Calculated properties

hexagonal Ru(0001) on a trigonal CaZn2P2(0001) substrate by r2SCAN+rVV10 (remark: this method failed a lab check: work of separation) → work of separation 2.29 J/m²
Cmcm TiSi2(001) on I-42d CdGeAs2(110) by r2SCAN+rVV10 (remark: this method failed a lab check: work of separation) → work of separation 1.42 J/m²
orthorhombic CsCuO(100) on a tetragonal HfO2(100) substrate, coincidence cell 3 by r2SCAN+rVV10 → work of separation 0.979 J/m², shortest nearest-neighbour distance across the interface 2.04 angstrom, interface dipole -1.05 eV
orthorhombic SrCO3(001) on a cuprite Cu2O(111) substrate by r2SCAN+rVV10 → work of separation 0.922 J/m², shortest nearest-neighbour distance across the interface 1.89 angstrom, interface dipole -2.81 eV
rhombohedral NaNO3(10-14) on a rhombohedral CaCO3(10-14) substrate by r2SCAN+rVV10 → work of separation 0.836 J/m², shortest nearest-neighbour distance across the interface 2.30 angstrom, interface dipole -0.272 eV
trigonal SrZn2P2(10-11) on a trigonal La2O2Se(01-11) substrate by r2SCAN+rVV10 → work of separation 1.18 J/m², shortest nearest-neighbour distance across the interface 2.04 angstrom, interface dipole 0.584 eV
cubic InSb(100) on a trigonal Te(10-10) substrate by r2SCAN+rVV10 → work of separation 0.460 J/m², shortest nearest-neighbour distance across the interface 2.87 angstrom, interface dipole -0.0814 eV
cubic HfN(100) on an orthorhombic Co2Si(100) substrate by r2SCAN+rVV10 → work of separation 4.45 J/m², shortest nearest-neighbour distance across the interface 1.90 angstrom, contact potential difference Φ(film) − Φ(substrate) -1.90 eV
Pm-3m TbZn(110) on Im-3m Ra(100), fit 2 by r2SCAN+rVV10 → work of separation 1.08 J/m², shortest nearest-neighbour distance across the interface 3.20 angstrom, contact potential difference Φ(film) − Φ(substrate) 1.41 eV
tetragonal CdZnTe2(100) [zincblende (110)] on an orthorhombic NdRhO3(100) substrate by r2SCAN+rVV10 → work of separation 0.997 J/m², shortest nearest-neighbour distance across the interface 1.93 angstrom, interface dipole 0.210 eV
cubic La2O3(110) on a cubic BaZrO3(110) substrate by r2SCAN+rVV10 → work of separation 1.90 J/m², shortest nearest-neighbour distance across the interface 2.06 angstrom, interface dipole -1.77 eV
tetragonal Bi2O2Se(101) on a cubic GaSb(100) substrate, coincidence cell 2 by r2SCAN+rVV10 → work of separation 0.826 J/m², shortest nearest-neighbour distance across the interface 1.83 angstrom, interface dipole -0.775 eV
cubic HoTe(100) on a monoclinic Bi2Se3O10(110) substrate by r2SCAN+rVV10 (remark: this method failed a lab check: work of separation) → work of separation 1.14 J/m²
cubic ZrO2(111) on a hexagonal ZnO(0001)B substrate, coincidence cell 3 by r2SCAN+rVV10 → work of separation 2.50 J/m², shortest nearest-neighbour distance across the interface 2.02 angstrom, interface dipole 0.258 eV
trigonal ZrSe2(0001) on a rhombohedral MgPSe3(0001) substrate by r2SCAN+rVV10 → work of separation 0.305 J/m², shortest nearest-neighbour distance across the interface 3.81 angstrom, interface dipole 0.138 eV
cubic RuAl(100) on a cubic TiN(100) substrate, coincidence cell 2 by r2SCAN+rVV10 → work of separation 3.62 J/m², shortest nearest-neighbour distance across the interface 2.17 angstrom, contact potential difference Φ(film) − Φ(substrate) 1.56 eV
rhombohedral YI3(0001) on a scheelite-type CaZnF4(112) substrate by r2SCAN+rVV10 → work of separation 0.228 J/m², shortest nearest-neighbour distance across the interface 3.12 angstrom, interface dipole -0.484 eV
tetragonal KrF2(101) on a TiO2(110) (P42/mnm) substrate by r2SCAN+rVV10 → work of separation 0.443 J/m², shortest nearest-neighbour distance across the interface 1.78 angstrom, interface dipole 0.587 eV
P42/mnm MoO2(100) on Fm-3m LaS(100) by r2SCAN+rVV10 → work of separation 1.92 J/m², shortest nearest-neighbour distance across the interface 2.17 angstrom, contact potential difference Φ(film) − Φ(substrate) 4.24 eV
anti-PbCl2-type Cs2S(100) on a cubic Si(100) substrate by r2SCAN+rVV10 → work of separation 0.882 J/m², shortest nearest-neighbour distance across the interface 2.18 angstrom, interface dipole -3.52 eV
rhombohedral BaNiF6(11-20) on a hexagonal MoSe2(0001) substrate by r2SCAN+rVV10 → work of separation 0.368 J/m², shortest nearest-neighbour distance across the interface 2.84 angstrom, interface dipole 1.87 eV
fcc Al(111) on a trigonal GeO2(10-11) substrate by r2SCAN+rVV10 (remark: this method failed a lab check: work of separation) → work of separation 1.51 J/m²
orthorhombic Ba2ZnAs2(010) on a cubic ZnSe(110) substrate by r2SCAN+rVV10 → work of separation 0.609 J/m², shortest nearest-neighbour distance across the interface 2.35 angstrom, interface dipole -2.48 eV
M'-GdTaO4(001) on a kesterite Cu2ZnSnS4(100) substrate, coincidence cell 2 by r2SCAN+rVV10 → work of separation 0.877 J/m², shortest nearest-neighbour distance across the interface 2.00 angstrom, interface dipole 0.361 eV